First-principles data

At the r2SCAN+rVV10 level, the reaction O-SiHMe(OEt)* + H2O → O-SiHMe(OH)* + EtOH (co-reactant's ligand exchange; following O-H* + SiHMe(OEt)2 → O-SiHMe(OEt)* + EtOH; the grafted Si is bonded to one O of the surface) on amorphous SiO2 with a surface OH concentration of 4.1 per nm² (1.45 nm² surface cell) (remark: one patch of a glass that a learned potential made) shows a r(Si-O), bond formed, in the product geometry of 1.65 Å and a r(H-O), bond formed, in the product geometry of 0.98 Å.
At the r2SCAN+rVV10 level, the etch step (*Si)(*SiH)SiF2 + H2O2(g) → (*Si)SiF2(OH) + *SiH(OH) (H2O2 breaking the Si-Si chain bond; once the site has reacted with 1 HF) on Si(110), with one H on each top Si atom (1.25 nm² cell) shows a length of the new Si-O bond in the product (shorter of two) of 1.65 Å and a length of the new Si-O bond in the product (longer of two) of 1.71 Å.
At the r2SCAN+rVV10 level, the reaction O-H* + SiMe3(NMe2) → O-SiMe3* + HNMe2 (SiMe3(NMe2) = (dimethylamino)trimethylsilane) on β-Si3N4(0001) with 6.0 OH and 6.0 NH per nm² (1.50 nm² cell) (remark: the slab has a lower form) shows a d_Si-O (new bond, product state) of 1.67 Å.
According to r2SCAN+rVV10, the reaction O-H* + SiHCl3 → O-SiCl3* + H2 on OH-terminated amorphous Al2O3 (7.2 OH nm⁻²) (1.11 nm² supercell) (remark: one patch of a glass that a learned potential made; other bonds change too; the slab has a lower form) has a d_Si-O (new bond, product state) of 1.61 Å.